Simulation summary

monoclinic LaYLu2O6 [#6], -1% uniaxial strain along [100]
functional: DFT-r2SCAN
remark: doubtful
hole mass (harmonic mean over directions): 1.207 m_e

GaBN2 [P-62m]
functional: GLLB-SC
remark: doubtful
hole mass (harmonic mean over directions): 1.496 m_e